| Compound | Space group | Case | Method | Work function [eV] |
|---|---|---|---|---|
| tetragonal YZrCo₂ | P4/mmm | (110) slab, 9.0 Å thick | r²SCAN | 3.64 |
| HfTi2VO8 | - | (001) film, about 10 Å thick (on the ordered crystal's own axes), with Se for the outermost O | GGA-PBEsol | 5.44 |